Compound, Space group, Case, Theory, Remark, Result
amorphous oxide with a metal composition of In:Ga:Zn = 1:1:2, -, "Ga atom (bonded to 4 O; 3.75 Å from the defect) at interstitial H (charge -1; as a hydroxyl; nearest metals Zn at 2.4 Å, Zn at 2.5 Å, Zn at 2.6 Å, In at 2.8 Å and Zn at 3.1 Å)", HSE06 on r2SCAN geometries, "such values missed their lab check; a learned potential made the glass; it may ionize in a larger cell; metals trap two of the electrons, and in HSE06 such forms are almost never as stable as charge +1", ⁷¹Ga quadrupole coupling C_Q (eQV_zz/h) -18.1 MHz
Re, P63/mmc, "slip by 1/3[-12-10] on (10-10), under 2% compressive biaxial strain in the plane", PBEsol on r2SCAN geometries, not checked against measurements, γ_usf with in-plane atomic positions held fixed and relaxation along the plane normal 789 mJ/m²
"strontium-doped Hf0.5Zr0.5O2, monoclinic P21/c polymorph, 6.25% cation-site substitution, 3.12% of O sites vacant as compensation", -, "film constrained in plane to the (111) net of the polar phase, biaxially strained by +2%, own lowest-energy orientation, alloy modeled by one Hf15Zr15Sr2O62 SQS", PBEsol, not checked against measurements, theoretical electronic band gap (counting any defect levels) 3.70 eV
a free-standing (111) film of 8 cation layers cut from polar orthorhombic (Pca21) ZrO2, -, "polar axis c, with 4 H2O taken up on each face per 46 Å² cell", one-shot HSE06 on r2SCAN+rVV10 orbitals and geometries, not checked against measurements; some molecules are loosely bound and turn easily; sensitive to the arrangement of H; the k-mesh can miss a band edge, ionisation energy E_I on the P+ side 4.24 eV; ionization potential (IP) of the negative polar face 8.46 eV; electron affinity of the positive polar surface 0.83 eV; E_vac − E_CBM at the negative polar face 5.05 eV; theoretical electronic band gap (counting any surface states) 3.41 eV